Computed values

Task: estimate the r²SCAN result for SrLaAgSi3 (Fmmm, no. 69).
Answer: real part ε1 of the complex permittivity for 633 nm light 12 and dielectric loss factor ε″ at 633 nm wavelength 15

Task: estimate the r²SCAN result for Mg3Ni2Pd (P4/mmm, no. 123).
Answer: real part ε1 of the complex permittivity for 633 nm light -7.9 and dielectric loss factor ε″ at 633 nm wavelength 11

Task: estimate the r²SCAN+rVV10 result for Sr2AgAu3Bi4 (P-4m2, no. 115).
Answer: real part ε1 of the complex permittivity for 633 nm light 2.7 and dielectric loss factor ε″ at 633 nm wavelength 21

Q: What does r²SCAN+rVV10 give for tin ditelluride (SnTe2) (I4/mmm, no. 139)?
A: The real part ε1 of the complex permittivity for 633 nm light is -1.3 and the dielectric loss factor ε″ at 633 nm wavelength is 32.

Q: What does r²SCAN give for RhPt3Zn4 (P4/mmm, no. 123)?
A: The real part ε1 of the complex permittivity for 633 nm light is -3.1 and the dielectric loss factor ε″ at 633 nm wavelength is 20.

Q: What does r²SCAN give for Fe2RhPd (P4/mmm, no. 123)?
A: The real part ε1 of the complex permittivity for 633 nm light is -0.67 and the dielectric loss factor ε″ at 633 nm wavelength is 23.

Q: What does r²SCAN give for ordered Ta0.5Nb0.5P (Imm2, no. 44)?
A: The real part ε1 of the complex permittivity for 633 nm light is 13 and the dielectric loss factor ε″ at 633 nm wavelength is 20.

Task: estimate the r²SCAN result for Y3Pd2Au (Cmmm, no. 65).
Answer: real part ε1 of the complex permittivity for 633 nm light -4.8 and dielectric loss factor ε″ at 633 nm wavelength 8.5

Q: What does r²SCAN give for Ti2MnCu (Fm-3m, no. 225)?
A: The real part ε1 of the complex permittivity for 633 nm light is -1.4 and the dielectric loss factor ε″ at 633 nm wavelength is 20.

Q: What does r²SCAN give for Y6BiP3Se2 (C2/m)?
A: The real part ε1 of the complex permittivity for 633 nm light is 6.3 and the dielectric loss factor ε″ at 633 nm wavelength is 5.2.

Q: What does r²SCAN give for ordered Ba0.2Ca0.8Zn (P4/mmm, no. 123)?
A: The real part ε1 of the complex permittivity for 633 nm light is -5.0 and the dielectric loss factor ε″ at 633 nm wavelength is 9.3.

Q: What does r²SCAN give for PdPt2 (I4/mmm, no. 139)?
A: The real part ε1 of the complex permittivity for 633 nm light is -24 and the dielectric loss factor ε″ at 633 nm wavelength is 21.

Q: What does r²SCAN give for Cu2ZnGaS4 (I-42m, no. 121)?
A: The real part ε1 of the complex permittivity for 633 nm light is 3.8 and the dielectric loss factor ε″ at 633 nm wavelength is 1.1.

Q: What does r²SCAN give for Y3Mg3PtAl2 (P-62m, no. 189)?
A: The real part ε1 of the complex permittivity for 633 nm light is -7.6 and the dielectric loss factor ε″ at 633 nm wavelength is 19.

Task: estimate the r²SCAN result for CaAuZnSi2 (I-4m2, no. 119).
Answer: real part ε1 of the complex permittivity for 633 nm light 3.7 and dielectric loss factor ε″ at 633 nm wavelength 16

Q: What does r²SCAN give for Fe9Rh7 (Pm-3m)?
A: The real part ε1 of the complex permittivity for 633 nm light is 8.3 and the dielectric loss factor ε″ at 633 nm wavelength is 26.

Q: What does r²SCAN give for BaSrAg (I4mm, no. 107)?
A: The real part ε1 of the complex permittivity for 633 nm light is -8.0 and the dielectric loss factor ε″ at 633 nm wavelength is 9.1.

Q: What does r²SCAN give for Ti2Cr3Co (R-3m, no. 166)?
A: The real part ε1 of the complex permittivity for 633 nm light is 1.2 and the dielectric loss factor ε″ at 633 nm wavelength is 33.

Q: What does r²SCAN give for Ca3RhPd2 (Cmmm, no. 65)?
A: The real part ε1 of the complex permittivity for 633 nm light is -10 and the dielectric loss factor ε″ at 633 nm wavelength is 10.

Q: What does r²SCAN give for YPd2Zn3 (P6/mmm)?
A: The real part ε1 of the complex permittivity for 633 nm light is -11 and the dielectric loss factor ε″ at 633 nm wavelength is 8.6.

Q: What does r²SCAN give for Ba3Au4Zn7 (C2/m, no. 12)?
A: The real part ε1 of the complex permittivity for 633 nm light is -7.5 and the dielectric loss factor ε″ at 633 nm wavelength is 16.

Q: What does r²SCAN+rVV10 give for SnGe2Te3 (Immm, no. 71)?
A: The real part ε1 of the complex permittivity for 633 nm light is -31 and the dielectric loss factor ε″ at 633 nm wavelength is 38.

Task: estimate the r²SCAN result for Y2Zn2Sn (P4/mbm, no. 127).
Answer: real part ε1 of the complex permittivity for 633 nm light 2.7 and dielectric loss factor ε″ at 633 nm wavelength 23

Task: estimate the r²SCAN+U result for rhombohedral lanthanum manganite.
Answer: real part ε1 of the complex permittivity for 633 nm light -0.14 and dielectric loss factor ε″ at 633 nm wavelength 1.9